Compound; Case; Functional; Remark; Result
amorphous GaZnO_x (Ga/Zn = 5/1); "H atom (no metal; nearest O at 2.08 and 2.44 Å) with the most spin in its sphere at interstitial H (charge 0; as unbonded H; nearest metals Zn at 2.4 Å, Ga at 2.6 Å, Ga at 2.7 Å, Ga at 2.7 Å and Ga at 2.8 Å)"; r²SCAN; "a learned potential made the glass; this form is never the stable one in HSE06"; s contribution to the local spin moment in the PAW sphere 0.327 electrons
AlN(0001), with three F for every four top Al atoms, after adsorbing 1.0 HF per nm²; reaction HF(g) → HF(surface, split or whole), 1.00 nm² cell; RPBE//r²SCAN+rVV10; "not checked against measurements; a rebuilt layer, which a real surface needn't reach; the polar slab has an unscreened field"; coverage-averaged reaction energy, 0 → this coverage -1.10 eV
amorphous multicomponent oxide with In, Ga and Zn cations in a mole ratio of 3:1:1; "H atom (neighbours Ga at 1.58 Å (which has 4 O); nearest O at 2.61 and 2.63 Å) at an O vacancy holding one H (charge +1; as H on metal; the missing O was bonded to 1 In and 2 Ga; nearest metals Ga at 1.9 Å, Ga at 2.2 Å, In at 2.8 Å, In at 3.4 Å and In at 3.5 Å)"; HSE06 on r²SCAN geometries; "such values missed their lab check, which had only other elements; a learned potential made the glass"; "²H quadrupole coupling constant C_Q 0.072 MHz; electric field gradient asymmetry parameter 0.17"
a-SiO_x with x = 1.5 (simulation cell: Si44O66); reaction Si-Si + HCl → Si-Cl + H-Si of one molecule with one Si-Si bond, one 2.42 Å bond taken for a low-energy product, attacked Si (2 O and 2 Si neighbours) and leaving Si (2 O and 2 Si neighbours at 102°, 111° and 117° to the bond); rev-vdW-DF2 on r²SCAN+rVV10 geometries; "barely checked against measurements; the glass is a bond-switching model; other bonds change too; probably about 0.2 eV too low, to judge by coupled cluster on molecules; the highest of 3 saddles"; "barrier height ΔE‡ relative to the infinitely separated molecule and glass 1.47 eV; activation energy relative to the molecule's lowest-energy state next to the bond 1.63 eV"